At the r2SCAN+rVV10 level, GeOF2 (space group Pnma) shows a density of 4.71 g/cm³ and a cohesive energy of 4.41 eV/atom.
At the r2SCAN+rVV10 level, BaTa26W20As4 (space group P4/mmm) shows a density of 16.30 g/cm³, an energy above competing phases of 26 meV/atom, a cohesive energy of 8.04 eV/atom and a states at Fermi level of 0.59 per eV per atom.
According to r2SCAN+D4, Li14Ir5B10C10 (space group R-3m) has a density of 6.05 g/cm³, an energy above competing phases of 74 meV/atom and a states at Fermi level of 0.19 per eV per atom.
According to r2SCAN+rVV10, CsAlWSi2N5 (space group P3m1) has a density of 3.76 g/cm³, an energy above competing phases of 62 meV/atom, a cohesive energy of 5.75 eV/atom and a states at Fermi level of 0.18 per eV per atom.
According to r2SCAN+rVV10, Al4PS3Cl3 (space group R-3m) has a density of 1.85 g/cm³, an energy above competing phases of 119 meV/atom and a cohesive energy of 4.14 eV/atom.
According to r2SCAN+rVV10, Mg2Zn3As2Te2 (space group P-421m) has a density of 4.74 g/cm³, an energy above competing phases of 77 meV/atom and a cohesive energy of 2.71 eV/atom.
At the r2SCAN+U level, Na3WO5 (space group P21/c) shows a density of 4.03 g/cm³ and an energy above competing phases of 137 meV/atom.
According to r²SCAN, MgSnN2 (magnesium tin nitride) (space group P4_12_12) has a density of 4.90 g/cm³, an energy above competing phases of 38 meV/atom and a cohesive energy of 4.09 eV/atom.
At the r2SCAN+rVV10 level, KPt3Ga4 (space group P4/mmm) shows a density of 9.94 g/cm³, an energy above competing phases of 67 meV/atom, a cohesive energy of 4.45 eV/atom and a states at Fermi level of 0.47 per eV per atom.
According to r²SCAN, Sn2IrO6 (space group Pmma) has a density of 8.36 g/cm³, an energy above competing phases of 30 meV/atom, a cohesive energy of 4.94 eV/atom and a states at Fermi level of 0.16 per eV per atom.
At the r²SCAN level, MgAl2SnP4 (space group Pc) shows a density of 2.95 g/cm³, an energy above competing phases of 11 meV/atom and a cohesive energy of 3.78 eV/atom.
According to r²SCAN, WB6O12 (space group R-3) has a density of 3.62 g/cm³ and a cohesive energy of 6.61 eV/atom.